Ti3CuO in Cmcm, (010) surface, ending in half a plane of O over Ti
functional: r2SCAN meta-GGA
surface energy: 2.03 J/m2

α-ZrI2 in P21/m, no. 11, Br(I), Wyckoff position 2e (0.39, 0.25, 0.85), at the chemical potential limit most favorable to the defect
functional: r2SCAN+rVV10 with HSE06 band edges
formation energy with Fermi level at valence band top (charge 0): 0.09 eV